Calculated properties

Al2Ge4O11 (P-1, triclinic), +0.5% uniaxial strain along [010] / r2SCAN+D3(BJ) / m_e*: 0.44 mₑ
ScB5P6 (Amm2), on the lattice of AlB5P6 / LDA / D(E) averaged from about 0.4 eV below to about 0.4 eV above E_F: 0.177 states/eV per atom
NaScF4 (R-3m, rhombohedral) / SevenNet-0 (machine-learned potential) / B_0: 61 GPa
Nb3TaO8 (C222, orthorhombic), +1% biaxial strain in the (100) plane / PBEsol / mean atomic volume: 11.9 Å³ per atom